DFT results

Calculations on a hafnium dopant on a molybdenum site (Hf(Mo)) (site 1 of 2) in MoN (P31c, no. 159) (substituted fraction x = 1/24) with MACE-MPA-0 (machine-learned potential) yield a ΔE_sub of -1.77 eV. With optB88-vdW+U+SOC, we obtain for a nickel dopant on a bismuth site (Ni(Bi)) (next to 3 S) in sulphotsumoite (Bi3Te2S) (substituted fraction x = 1/18) (remark: doubtful: the moment doesn't fit the electron count, so bands are partly filled on this k-mesh) a net spin magnetization integrated over the cell of 1.7 Bohr magnetons, a highest spin moment of any atom of 1.507 Bohr magnetons and a maximum absolute site-resolved orbital moment m_orb of 0.153 Bohr magnetons. With r2SCAN, we obtain for a neutral hafnium-on-vanadium antisite defect (Hf(V)) in Hf2VPtN (P4/mmm, no. 123) (supercell size: 30 atoms, reference: pure elements) a ΔE_f of -0.30 eV. With PBEsol, we obtain for an arsenic dopant on an oxygen site (As(O)) (site 1 of 3) in alpha-LaB3O6 (substituted fraction x = 1/36) a net spin magnetization integrated over the cell of 1 Bohr magnetons and a highest spin moment of any atom of 0.261 Bohr magnetons.